{"compound": "Zn2HgSTe2", "space_group": "Imm2, orthorhombic", "method": "TASK", "average electron effective mass [m₀]": 0.13}
{"compound": "Sr2Y2CuAgSe6", "space_group": "Amm2", "method": "DFT-PBEsol", "average electron effective mass [m₀]": 0.71}
{"compound": "potassium dichloroiodate", "space_group": "R-3m, rhombohedral", "method": "hybrid DFT (HSE06)", "average electron effective mass [m₀]": 0.89}
{"compound": "Zn6S2Se3Te", "space_group": "P3m1, trigonal", "method": "DFT-PBEsol", "remark": "doubtful: the gap is so narrow that the bands may be inverted", "average electron effective mass [m₀]": 0.11}
{"compound": "Fr4Br3I", "space_group": "Cmmm, orthorhombic", "method": "r2SCAN+SOC", "average electron effective mass [m₀]": 0.34}
{"compound": "Ca2MgPAs", "space_group": "Cmc2_1, orthorhombic", "method": "mTASK", "average electron effective mass [m₀]": 0.41}
{"compound": "ScIn4N5", "space_group": "I-4m2", "method": "hybrid DFT (HSE06)", "average electron effective mass [m₀]": 0.15}
{"compound": "CsBe4P3", "space_group": "P4/mmm, tetragonal", "method": "GAM", "average electron effective mass [m₀]": 0.20}